DFT results

[vdW-DF2] Pb3BaSeS3 (#139) (remark: doubtful: it includes the strain energy of another functional's geometry): energy of mixing from BaPb3S4 and BaPb3Se4 in the P4/mmm structure = 2.321 meV/atom
[DFT (r2SCAN)] BaPb3Se3S (I4/mmm) (remark: doubtful: the cell and its end members may not have kept one structure): energy of mixing from BaPb3S4 and BaPb3Se4 in the P4/mmm structure = 12.76 meV/atom